## bare rutile SnO₂(110), ordered monolayer of the carboxylic acid C5H10O2 (R-COOH → RCOO* + H*, R = butyl, H* on a surface anion)
rev-vdW-DF2 results
remark: not checked against measurements; sensitive to the slab's thickness; a small difference, which magnifies errors
reaction energy ΔE_r per molecule inserted into the monolayer (from 2.33 to 3.11 molecules/nm², negative if downhill): -2.1 eV

## pristine Ru(0001), band of the torsion of CH3 bonded to N (the higher in wavenumber of 2 such; 6 modes per cell) at the reacting site after the step Ta(NMe2)5 → Ta(NMe2)4* + NMe2*, in-plane cell area of 1.0 nm²
GGA-PBEsol results
remark: not checked against measurements; another conformer than in r2SCAN+rVV10; the product may have lower forms
IR band intensity per simulation cell (electric field along the surface normal): 1.9 km/mol

## initially bare β-Si3N4(10-10), then modified (2 N replaced by 3 O: 6.0 per nm²), recoil ejection of SiO3 from the surface, kick along the outward normal to the group SiO3 as a whole with ligands that it shared with its neighbours, which has 1 Si-O and 3 O-Si bonds to the surface and whose Si lies 2.42 Å below the highest atom, 1.32 nm² cell at 0 K
HSE06 on r²SCAN geometries results
remark: not checked against measurements
rigid separation energy of neutral SiO₃ from the surface (no atoms relaxed): 21.36 eV

## short-circuited bottom SrRuO₃(001) (SrO-terminated) / tetragonal P4mm PbTiO₃(001) / top Ag(001) capacitor, 17 cation planes thick, ending in TiO2, cubic perovskite SrRuO3 and fcc Ag strained to fit the film, abrupt single-domain model, polarized away from the top interface, reached by spontaneous reversal from the opposite polarity, planes counted from the interface that the polarization points away from
r²SCAN+rVV10 results
remark: not checked against measurements; the top electrode is strained by up to 5.0%
DOS at the Fermi level in cation layer 1: 0.017 per eV per cation
DOS at the Fermi level in cation layer 2: 0.0038 per eV per cation
DOS at the Fermi level in cation layer 3: 0.0019 per eV per cation
DOS at the Fermi level in cation layer 4: 0.00012 per eV per cation
DOS at the Fermi level in cation layer 5: 6.2e-05 per eV per cation
DOS at the Fermi level in cation layer 6: 5.9e-06 per eV per cation